Calculated properties

monoclinic Cr3MnO8 [Cm] by HISS → calculated band gap 1.53 eV